DFT results

- TiF4 (space group P1), (101) surface: r²SCAN+U+rVV10 surface energy 0.3 J/m2